Simulation summary

hydroxylated monoclinic ZrO2(-111), with 4.5 bridging OH per nm², Br atom (in Br3Zr; bonded to Zr) of the adsorbed product of the step O-H* + ZrBr4 → O-ZrBr3* + HBr, coverage 0.75 per nm² by r2SCAN ΔSCF on r2SCAN+rVV10 geometries (remark: its lab check passed, but had no case like this; the product may have lower forms) => Br 3d5/2 binding energy (referenced to the vacuum level of the adsorbate-free surface, calibrated to one measured line) 73.37 eV
α-cristobalite SiO2(101) with 4.9 Q³ silanols/nm², Br atom (bonded to Ta; Br-Ta 2.40 Å) of intact adsorbed TaBr5, surface coverage 0.61 nm⁻² by HSE06 ΔSCF on r2SCAN+rVV10 geometries (remark: its lab check passed, but had no case like this) => Br 3d5/2 binding energy (referenced to the vacuum level of the adsorbate-free surface, calibrated to one measured line) 75.28 eV
TiSi2(001) (Strukturbericht C54, clean surface), Br atom (in Br2Si; bonded to Si, and to Ti of the surface; one of 2 alike) of reacted SiBr4 (split into Br2Si (on Si and Ti) and 2 × Br (on Ti)), surface coverage 0.64 nm⁻² by PBEsol ΔSCF on r2SCAN+rVV10 geometries (remark: its lab check passed, but had no case like this; the thin slab distorts; the surface is metastable, as it has a lower form; other products may be lower) => BE(Br 3d5/2) relative to the Fermi edge with single-line experimental calibration 69.53 eV